DFT results

According to optB88-vdW//r2SCAN+rVV10, the reaction N-H* + HfCl4 → N-HfCl3* + HCl at a full inhibitor layer of acetic acid (bound by AcOH + NH2* → C2H3O2* + NH3; 4.3 per nm²), less one molecule per cell, on amorphous Si3N4 with 4.3 NH2 and 4.3 NH per nm² (1.16 nm² cell) (remark: not checked against measurements; its edge-sharing tetrahedra may be unusually reactive; one patch of a glass that a learned potential made; the slab has a lower form) has a transition-state energy referenced to the reactants at infinite separation of -0.52 eV, a ΔE‡ (from the adsorbed state) of 1.53 eV, a transition-state destabilization by the inhibitor (positive if raised), inhibited minus uninhibited surface at their respective best sites of 0.70 eV, an energy change of reaction from isolated reactants to adsorbed products of -0.69 eV and a reaction energy from the separated reactants to the separated products of -0.61 eV.
At the optB88-vdW//r2SCAN+rVV10 level, the reaction O-[C6H15Si]* + HfCp(NMe2)3 → O-Hf(C5H5)(NMe2)2* + [C6H15Si]NMe2 (HfCp(NMe2)3 = (cyclopentadienyl)tris(dimethylamido)hafnium) at a full inhibitor layer of butyl(dimethylamino)dimethylsilane (bound by SiMe2(nBu)(NMe2) + H* → SiC6H15* + C2H7N; 2.1 per nm²) on amorphous SiO₂ with 4.1 OH/nm² (1.45 nm² cell) (remark: not checked against measurements; a higher saddle may lie on the way; from a constrained structure, not a true saddle; one patch of a glass that a learned potential made; the slab has a lower form) shows a transition-state energy referenced to the reactants at infinite separation of 2.10 eV and a ΔE‡ (from the adsorbed state) of 3.20 eV.
At the HSE06-D3(BJ)//r2SCAN+rVV10 level, the reaction [C2H3O2]* + MoCl5 → Cl* + [C2H3O2]MoCl4* at a full inhibitor layer of acetic acid (bound by AcOH + OH* → C2H3O2* + H2O; 4.5 per nm²), less one molecule per cell, on hydroxylated m-ZrO₂(-111) slab carrying 4.5 bridging OH per nm² (1.33 nm² cell) (remark: not checked against measurements; from a constrained structure, not a true saddle; the true top may be higher) shows a transition-state energy referenced to the reactants at infinite separation of -1.15 eV.
At the r2SCAN+rVV10 level, the reaction Si-O + H2 → Si-H + H-O of one molecule with one Si-O bond in organosilicate glass (SiCOH) with one methyl group to three Si (modelled as Si30C10O55H30) (lowest found in a search over such bonds) (remark: barely checked against measurements; the glass is a bond-switching model; probably about 0.2 eV too low, to judge by coupled cluster on molecules) shows a reaction barrier measured from the free molecule and the empty glass of 2.11 eV.
According to rev-vdW-DF2//r2SCAN+rVV10, the reaction O-H* + Si2H6 → O-SiH3* + SiH4 on amorphous Al2O3 with 7.2 OH per nm² (1.11 nm² cell) (remark: r2SCAN+rVV10 missed its lab check on barriers; one patch of a glass that a learned potential made; other bonds change too; the slab has a lower form) has a transition-state energy referenced to the reactants at infinite separation of 0.43 eV.
According to HSE06-D3(BJ)//r2SCAN+rVV10, the reaction Ru(tmm)(CO)3 → Ru(tmm)(CO)2* + CO (Ru(tmm)(CO)3 = tricarbonyl(trimethylenemethane)ruthenium) at a full inhibitor layer of ethanol (bound by EtOH + OH* → C2H5O* + H2O; 5.9 per nm²), less one molecule per cell, on amorphous HfO₂ with 6.7 OH/nm² (1.19 nm² cell) (remark: not checked against measurements; one patch of a glass that a learned potential made) has a transition-state energy referenced to the reactants at infinite separation of 1.80 eV, a ΔE‡ (from the adsorbed state) of 2.49 eV, a transition-state destabilization by the inhibitor (positive if raised), inhibited minus uninhibited surface at their respective best sites of 1.09 eV, an energy change of reaction from isolated reactants to adsorbed products of 1.64 eV and a reaction energy from the separated reactants to the separated products of 2.01 eV.
According to HSE06-D3(BJ)//r2SCAN+rVV10, the reaction [C4H9S]* + HfCl4 → Cl* + [C4H9S]HfCl3 at a full inhibitor layer of butanethiol (bound by BuSH + OH* → C4H9S* + H2O; 5.2 per nm²), less one molecule per cell, on amorphous InGaZnO₄ with 6.9 OH/nm² (1.16 nm² cell) (remark: not checked against measurements; from a constrained structure, not a true saddle; one patch of a glass that a learned potential made; the products lie above the transition state; the slab has a lower form; the top may be a constrained point on the way into the layer) has a transition-state energy referenced to the reactants at infinite separation of -0.34 eV.
According to optB88-vdW//r2SCAN+rVV10, the reaction [C6H13S]* + Ru(EtCp)2 → EtCp* + [C6H13S]Ru(EtCp) (Ru(EtCp)2 = bis(ethylcyclopentadienyl)ruthenium) at a full inhibitor layer of hexanethiol (bound by HexSH → C6H13S* + ½ H2; 5.6 per nm²) on clean (100) surface of TiN (1.78 nm² cell) (remark: not checked against measurements; a surface atom is drawn up, over an unknown barrier; from a constrained structure, not a true saddle; its electronic state is in doubt) has a transition-state energy referenced to the reactants at infinite separation of 10.11 eV and a ΔE‡ (from the adsorbed state) of 10.77 eV.
At the optB88-vdW//r2SCAN+rVV10 level, the reaction Ru(EtCp)2 → C14H17Ru* + H* (by C-H scission; Ru(EtCp)2 = bis(ethylcyclopentadienyl)ruthenium) at a full inhibitor layer of pivalic acid (bound by tBuCOOH → C5H9O2* + ½ H2; 3.8 per nm²), less one molecule per cell, on clean Ru(0001) (1.57 nm² cell) (remark: not checked against measurements; a higher saddle may lie on the way; an unconfirmed saddle; the inhibitors move aside, over an unknown barrier) shows a transition-state energy referenced to the reactants at infinite separation of 0.37 eV, a ΔE‡ (from the adsorbed state) of 1.18 eV and a transition-state destabilization by the inhibitor (positive if raised), inhibited minus uninhibited surface at their respective best sites of 2.04 eV.
At the r2SCAN+rVV10 level, the reaction Mo(PhEt)2 → C16H19Mo* + H* (by C-H scission; Mo(PhEt)2 = bis(ethylbenzene)molybdenum) at a full inhibitor layer of butylphosphonic acid (bound by BuPO3H2 → PC4H10O3* + ½ H2; 5.4 per nm²), less one molecule per cell, on clean W(110) (1.48 nm² cell) (remark: not checked against measurements; an unconfirmed saddle; the reference layer relaxed to a lower form) shows a transition-state energy referenced to the reactants at infinite separation of 1.73 eV, a ΔE‡ (from the adsorbed state) of 2.35 eV and a transition-state destabilization by the inhibitor (positive if raised), inhibited minus uninhibited surface at their respective best sites of 5.64 eV.
According to PBE0-D3(BJ) on r2SCAN+rVV10 geometries, the reaction Ta-O + NH3 → Ta-NH2 + H-O of one molecule with one Ta-O bond in Ta₂O₅ glass (at one 2.04 Å bond picked for a low transition state, with the attacked Ta bonded to 6 O, and the leaving O to 2 Ta at an angle of 159° to the bond) (remark: barely checked against measurements; a learned potential made the glass; other bonds change too; probably about 0.2 eV too low, to judge by coupled cluster on molecules; the search is unsure in glasses with a metal; the attacked bond doesn't fully break; includes a lasting rearrangement of the glass; a higher saddle may lie on the way) has a reaction barrier measured from the free molecule and the empty glass of -0.02 eV.
At the HSE06-D3(BJ)//r2SCAN+rVV10 level, the reaction Si-H* + Ru(EtCp)2 → Si-Ru(EtCp)* + EtCpH (Ru(EtCp)2 = bis(ethylcyclopentadienyl)ruthenium) at a full inhibitor layer of (dimethylamino)trimethylsilane (bound by SiMe3(NMe2) + H* → SiC3H9* + C2H7N; 3.4 per nm²), less one molecule per cell, on Si(100)(2×1) saturated with one OH/H pair per dimer (all OH on one side of the row) (1.18 nm² cell) (remark: not checked against measurements) shows a transition-state energy referenced to the reactants at infinite separation of 2.62 eV, a ΔE‡ (from the adsorbed state) of 3.63 eV, an energy change of reaction from isolated reactants to adsorbed products of 1.48 eV and a reaction energy from the separated reactants to the separated products of 1.38 eV.
According to r2SCAN+rVV10, the reaction Si-O + H2O → Si-OH + H-O of one molecule with one Si-O bond in amorphous SiOCN with 11% H (modelled as Si40O40N18C10H14) (at one 1.68 Å bond picked for a low transition state, with the attacked Si bonded to 2 O and 2 C, and the leaving O to 2 Si at an angle of 133° to the bond) (remark: barely checked against measurements; the glass is a bond-switching model; probably about 0.2 eV too low, to judge by coupled cluster on molecules; the attacked bond doesn't fully break) has a reaction barrier measured from the free molecule and the empty glass of 0.36 eV and an E_TS − E(lowest state of the molecule beside the bond) of 0.66 eV.